{"compound": "InGaGe2Te", "space_group": "C2221", "system": "(110) surface", "method": "r2SCAN+rVV10", "surface formation energy [J/m²]": 0.7}
{"compound": "Cs₂Ga₆Ge₃Te₁₄(101̄1) slab", "space_group": "P3̄m1", "method": "r2SCAN+rVV10", "surface formation energy [J/m²]": 0.4}
{"compound": "ordered FeGe₀.₇₅Si₀.₂₅(112̄0) slab", "space_group": "R3", "method": "r2SCAN", "surface formation energy [J/m²]": 1.2}
{"compound": "Cs2InSbCl6", "space_group": "Fm-3m", "system": "(210) surface", "method": "r2SCAN", "remark": "perhaps lowered by a distortion", "surface formation energy [J/m²]": 0.1}
{"compound": "LiBeGe14Bi", "space_group": "F-43m", "system": "(111) surface", "method": "r2SCAN", "surface formation energy [J/m²]": 0.9}
{"compound": "YFe₂Ge₂(103) slab", "space_group": "I4/mmm", "method": "r2SCAN", "surface formation energy [J/m²]": 1.2}
{"compound": "Cu3VO4", "space_group": "I-42m", "system": "(112) surface", "method": "r2SCAN", "surface formation energy [J/m²]": 0.4}
{"compound": "Ni₂FeRuO₆(0001) slab", "space_group": "R3", "method": "r2SCAN+U", "surface formation energy [J/m²]": 1.1}
{"compound": "Mn₃CoPd₂(001) slab", "space_group": "P4/mmm", "method": "r2SCAN", "surface formation energy [J/m²]": 1.8}
{"compound": "Ti3Mn3Sn2", "space_group": "Pn-3m", "system": "(310) surface", "method": "r2SCAN", "surface formation energy [J/m²]": 1.5}
{"compound": "Ti₆Ge₅(101) slab", "space_group": "Ibam", "method": "r2SCAN", "surface formation energy [J/m²]": 1.7}
{"compound": "cubic sodium tetraselenophosphate(411) slab", "space_group": "I4̄3m", "method": "r2SCAN", "remark": "may be polar", "surface formation energy [J/m²]": 0.4}
{"compound": "Ge₃N₄ (trigermanium tetranitride)", "space_group": "Imma", "system": "(013) surface plane", "method": "r2SCAN", "remark": "may be polar", "surface formation energy [J/m²]": 1.9}
{"compound": "Pd₃Se₄(111) slab", "space_group": "Fd3̄m", "method": "r2SCAN", "surface formation energy [J/m²]": 0.5}
{"compound": "AgBI4", "space_group": "I-4", "system": "(100) surface", "method": "r2SCAN", "surface formation energy [J/m²]": 0.1}
{"compound": "Y₂S₃ (diyttrium trisulfide)", "space_group": "R3̄c", "system": "(0001) surface plane", "method": "r2SCAN", "surface formation energy [J/m²]": 0.5}
{"compound": "Zr₂Ir₃Pt₃(010) slab", "space_group": "Pmmm", "method": "PBEsol", "surface formation energy [J/m²]": 2.9}
{"compound": "CuAl₂O₄ (copper(II) aluminate)", "space_group": "I4₁/amd", "system": "(103) surface plane", "method": "r2SCAN", "remark": "may be polar", "surface formation energy [J/m²]": 1.6}
{"compound": "Ni2Si", "space_group": "Pnma", "system": "(100) surface, no spin", "method": "r2SCAN", "surface formation energy [J/m²]": 2.0}
{"compound": "InVO₄ (indium orthovanadate)", "space_group": "Pnc2", "system": "(111) surface plane", "method": "r2SCAN", "surface formation energy [J/m²]": 1.0}
{"compound": "CuS2", "space_group": "P-421m", "system": "(001) surface", "method": "r2SCAN+rVV10", "surface formation energy [J/m²]": 0.2}
{"compound": "Ti₆Mo₂Ge(224̄3) slab", "space_group": "R3̄", "method": "r2SCAN", "remark": "perhaps lowered by a distortion", "surface formation energy [J/m²]": 1.9}
{"compound": "CaAc₂AgAs₃(112̄0) slab", "space_group": "R3m", "method": "r2SCAN+rVV10", "surface formation energy [J/m²]": 1.1}
{"compound": "Co₂Be(012) slab", "space_group": "Pnma", "method": "r2SCAN", "surface formation energy [J/m²]": 2.4}
{"compound": "Ag₂VCO₂F₆(001) slab", "space_group": "P1̄", "method": "r2SCAN", "surface formation energy [J/m²]": 0.1}
{"compound": "HfTe", "space_group": "I41md", "system": "(114) surface", "method": "r2SCAN", "surface formation energy [J/m²]": 1.1}
{"compound": "Na₂BeO₂ (sodium beryllate)", "space_group": "P2₁/c", "system": "(100) surface plane", "method": "r2SCAN", "surface formation energy [J/m²]": 0.7}
{"compound": "Na2Mg3Pb2", "space_group": "Ibam", "system": "(110) surface", "method": "r2SCAN", "surface formation energy [J/m²]": 0.4}
{"compound": "orthorhombic lanthanum iron oxide(010) slab", "space_group": "Pnma", "method": "r2SCAN", "surface formation energy [J/m²]": 1.1}
{"compound": "V₄MnCo₃(211) slab", "space_group": "Im3̄m", "method": "r2SCAN", "surface formation energy [J/m²]": 3.0}
{"compound": "Mn₄Fe₃Se₈(0001) slab", "space_group": "P3̄m1", "method": "r2SCAN", "surface formation energy [J/m²]": 0.5}
{"compound": "Ti₄SiN₃(101̄1) slab", "space_group": "P6₃/mmc", "method": "r2SCAN", "surface formation energy [J/m²]": 1.9}